First-principles data

## Sc2TiIr5B2 (space group P4/mbm), face: (0 0 1), rich: B
DFT-r2SCAN results
minimum surface energy among (001) terminations at the B-rich end of the chemical potential range: 2.13 J m-2
work function of the most stable (001) termination in the B-rich limit: 2.48 eV

## WB4 (space group P63/mmc, no. 194), face: (0 0 1), rich: B
DFT-r2SCAN results
minimum surface energy among (001) terminations at the B-rich end of the chemical potential range: 3.22 J m-2
work function of the most stable (001) termination in the B-rich limit: 5.67 eV